We ran r2SCAN meta-GGA on a Zn atom (bonded to 3 O; to 4 O without the defect; 1.83 Å from the defect) at an O vacancy (charge 0; the missing O was bonded to 1 In, 1 Ga and 2 Zn; nearest metals Zn at 1.8 Å, Ga at 1.9 Å, In at 2.0 Å, Zn at 2.5 Å and Zn at 3.7 Å) in melt-quenched amorphous InGaZnO4 (quench rate 270 K/ps) (remark: such values missed their lab check; a learned potential made the glass) and found that its ⁶⁷Zn NQCC (C_Q) is -19.2 MHz and its quadrupolar asymmetry is 0.61.